Computed values

V3Cu (space group Cmmm) was studied in LDA (VWN), where its density of states within about 0.2 eV of the Fermi level equals 0.944 states/eV per atom and its mean Fermi velocity equals 3.187 10⁵ m/s. TiMoAl (space group P63/mmc) was studied in r²SCAN, where its density of states within about 0.2 eV of the Fermi level equals 0.521 states/eV per atom, its Drude plasma energy (mean over directions) equals 4.181 eV, its Drude plasma energy (in the basal plane) equals 4.483 eV, its Drude plasma energy (along c) equals 3.501 eV, its resistivity times mean free path, ρλ (mean over directions) equals 13.34 10⁻¹⁶ Ω m² and its resistivity times mean free path, ρλ (in the basal plane) equals 12.00 10⁻¹⁶ Ω m². 3R-NbS2 was studied in optB88-vdW, where its density of states within about 0.2 eV of the Fermi level equals 0.988 states/eV per atom and its mean Fermi velocity equals 2.090 10⁵ m/s. tetragonal NiIrSb (space group P4/nmm) was studied in vdW-DF2, where its density of states within about 0.2 eV of the Fermi level equals 0.327 states/eV per atom. Within HSE, tetragonal Pt3ZrMg2 (space group P4/mmm) (remark: doubtful) is found to have a density of states within about 0.2 eV of the Fermi level of 0.372 states/eV per atom. tetragonal Mg2Pt2La (space group P4/mmm) was studied in vdW-DF3-opt2, where its density of states within about 0.2 eV of the Fermi level equals 0.510 states/eV per atom. cubic Co3ScC (space group Pm-3m) was studied in r²SCAN, where its density of states within about 0.2 eV of the Fermi level equals 0.445 states/eV per atom, its shear modulus (Hill average) equals 103.4 GPa, its Young's modulus (Hill average) equals 269.9 GPa, its elastic constant C11 equals 412.3 GPa, its elastic constant C12 equals 139.9 GPa and its elastic constant C44 equals 85.93 GPa. Within r²SCAN+SOC, Nb3Ir (space group Pm-3n) (+0.5% biaxial strain in the (001) plane) is found to have a density of states within about 0.2 eV of the Fermi level of 0.570 states/eV per atom, an energy relative to the unstrained cell of 1.309 meV/atom and a mean in-plane stress, positive in tension of 2.472 GPa. IrPt4 (space group I4/m) (+2% uniaxial strain along [110]) was studied in vdW-DF-cx, where its density of states within about 0.2 eV of the Fermi level equals 1.565 states/eV per atom, its energy relative to the unstrained cell equals 3.735 meV/atom and its uniaxial stress, positive in tension equals 3.687 GPa. Within r²SCAN+SOC, tetragonal SnAuCu (space group I4/mmm) is found to have a density of states within about 0.2 eV of the Fermi level of 0.286 states/eV per atom. SnSiC (space group P-3m1) (+3% uniaxial strain along [1-100]) was studied in revTPSS, where its density of states within about 0.2 eV of the Fermi level equals 0.136 states/eV per atom. Within MN15-L, tetragonal CrBa2O4 (space group I4/mmm) is found to have a density of states within about 0.2 eV of the Fermi level of 0.486 states/eV per atom, a spin polarisation near the Fermi level of 100 % and a largest spin moment on one atom of 2.379 μB. tetragonal YBaSb (space group P4/nmm) (in the unit cell of BaCaSb) was studied in HSE12s+SOC, where its density of states within about 0.2 eV of the Fermi level equals 1.185 states/eV per atom. TiMo2S4Se2 (space group P-3m1) was studied in rVV10, where its density of states within about 0.2 eV of the Fermi level equals 0.475 states/eV per atom, its shear modulus (Hill average) equals 29.04 GPa, its Young's modulus (Hill average) equals 72.01 GPa, its elastic constant C11 equals 138.9 GPa, its elastic constant C12 equals 14.59 GPa and its elastic constant C13 equals 24.50 GPa. trigonal Ga2InN2As (space group P3m1) (+1.2% (10-10) biaxial strain) was studied in GGA-PBEsol, where its density of states within about 0.2 eV of the Fermi level equals 0.108 states/eV per atom, its energy relative to the unstrained cell equals 2.603 meV/atom and its mean in-plane stress, positive in tension equals 2.178 GPa. orthorhombic Ni2Nb (space group Immm) was studied in r²SCAN+rVV10, where its density of states within about 0.2 eV of the Fermi level equals 0.688 states/eV per atom and its mean Fermi velocity equals 3.869 10⁵ m/s. monoclinic Al2CuTi3 (space group Pm) was studied in mBEEF, where its density of states within about 0.2 eV of the Fermi level equals 0.650 states/eV per atom. NbPt2S3Se3 (space group P3m1) was studied in optB86b-vdW, where its density of states within about 0.2 eV of the Fermi level equals 0.298 states/eV per atom. tetragonal Si5C3Ge2 (space group I-4m2) (+1.6% biaxial strain parallel to (001), zero out-of-plane strain) was studied in optB88-vdW, where its density of states within about 0.2 eV of the Fermi level equals 0.163 states/eV per atom. Within WC, cubic ZnCuTiMg (space group F-43m) (under 20 GPa pressure) is found to have a density of states within about 0.2 eV of the Fermi level of 0.477 states/eV per atom and a mean Fermi velocity of 4.449 10⁵ m/s. Within HISS, cubic Co2LiSi (space group Fm-3m) (in the unit cell of LiRh2Si) is found to have a density of states within about 0.2 eV of the Fermi level of 0.232 states/eV per atom, a spin polarisation near the Fermi level of -13.04 % and a largest spin moment on one atom of 1.835 μB. Zr3TiBi2As2 (space group P3m1) (on the lattice of Zr3TiBi2P2) was studied in GGA-PBEsol, where its density of states within about 0.2 eV of the Fermi level equals 0.270 states/eV per atom. orthorhombic InBNP (space group Pmc21) was studied in WC, where its density of states within about 0.2 eV of the Fermi level equals 0.092 states/eV per atom. hexagonal Zn2Hf (space group P6/mmm) was studied in GGA-PBEsol, where its density of states within about 0.2 eV of the Fermi level equals 0.643 states/eV per atom, its mean Fermi velocity equals 4.501 10⁵ m/s, its Drude plasma energy (mean over directions) equals 4.661 eV, its Drude plasma energy (in the basal plane) equals 4.424 eV, its Drude plasma energy (along c) equals 5.101 eV and its resistivity times mean free path, ρλ (mean over directions) equals 10.14 10⁻¹⁶ Ω m². orthorhombic AlGa2CuLa (space group Imm2) was studied in HSE, where its density of states within about 0.2 eV of the Fermi level equals 0.225 states/eV per atom. Within r²SCAN, orthorhombic VNbTaN3 (space group Amm2) is found to have a density of states within about 0.2 eV of the Fermi level of 0.109 states/eV per atom. Au5Pt (space group P4/mmm) was studied in GGA-PBEsol, where its density of states within about 0.2 eV of the Fermi level equals 0.349 states/eV per atom. Sn2C (space group Fm-3m) was studied in r²SCAN, where its density of states within about 0.2 eV of the Fermi level equals 0.273 states/eV per atom and its mean Fermi velocity equals 7.891 10⁵ m/s. IrPt2Al2 (space group P-3m1) (at 5 GPa) was studied in sX-LDA, where its density of states within about 0.2 eV of the Fermi level equals 0.143 states/eV per atom. Within GGA-PBEsol, LiCaRuGa3 (space group R3m) is found to have a density of states within about 0.2 eV of the Fermi level of 0.616 states/eV per atom, a shear modulus (Hill average) of 40.19 GPa, a Young's modulus (Hill average) of 104.2 GPa, an elastic constant C11 of 130.0 GPa, an elastic constant C12 of 51.28 GPa and an elastic constant C13 of 57.67 GPa. TiAgAl2 (space group P-6m2) was studied in BEEF-vdW, where its density of states within about 0.2 eV of the Fermi level equals 0.499 states/eV per atom and its mean Fermi velocity equals 3.816 10⁵ m/s. Within PBEsol+SOC, rhombohedral Cu2NiSr (space group R3m) is found to have a density of states within about 0.2 eV of the Fermi level of 0.474 states/eV per atom and a mean Fermi velocity of 5.231 10⁵ m/s.